Formula	Symmetry	System	Theory	Remark	Result
O6PbTeTi	#33	-	DFT (r2SCAN)	-	volume 13 Å³ per atom
Al3NbO20Ta2Ti4	#8	-	DFT (r2SCAN)	-	volume 10 Å³ per atom
AlGaMgN4Si	#82	-	r²SCAN+rVV10	-	volume 11 Å³ per atom
I4OW	#87	-	DFT (r2SCAN)	-	shear modulus 12 GPa; Young's modulus 31 GPa
Li3NbP4Sr2	#164	-	hybrid DFT (HSE06)	-	volume 22 Å³ per atom
Sc2IrAl	F-43m	-	DFT (r2SCAN)	-	bulk modulus 136 GPa
ZnSi2Se	R3m	-	DFT (r2SCAN)	-	bulk modulus 77 GPa
Mo2CH	#164	(01-11) face, another cut	DFT (r2SCAN)	-	surface energy 0.7 J/m²
Ba3Bi3Sc	#12	-	DFT (r2SCAN)	-	theoretical band gap 1.0 eV
Ge4PSbTe4	#160	-	DFT (r2SCAN)	-	shear modulus 22 GPa; Young's modulus 54 GPa
LiMg	Fd-3m	-	DFT (r2SCAN)	-	net magnetic moment 0.0 μB per atom
BaGdO3	R-3c	-	Meep, on r²SCAN	-	contrast of the mask's dense lines 99.5 %; mask's difference in best focus between two pitches 15.9 nm
Al2KNaSb8	#31	temperature: 600, carriers: electrons, doping: 19	DFT (r2SCAN)	-	share of polar phonons in the pure crystal's scattering of electrons at 600 K 80 %; rate at which polar phonons scatter electrons in the pure crystal at 600 K 55.8 per ps; conductivity with 10¹⁹ electrons per cm³ at 600 K by AMSET 113 S/cm; electrons' deformation potential 3.6 eV; electronic permittivity, as AMSET was given it 12.3
AgP2S6Sc	#163	-	an independent-particle absorption spectrum (r²SCAN+rVV10, shifted to HSE06's gap)	by direct transitions alone, 0.04 eV above the indirect gap	photon energy at which absorption reaches 1 per μm 3.00 eV
Si4TiW	#22	gap: HSE06, wavelength: 365, period: 100, width: 30, height: 150	an index that was given by hand	with an index that was given by hand	wire-grid transmittance at 365 nm 58 %; film's refractive index n at 365 nm 4.04; film's extinction coefficient k at 365 nm 2.46
Cs2BiSb	P21/c	-	r²SCAN+rVV10	-	bulk modulus 14 GPa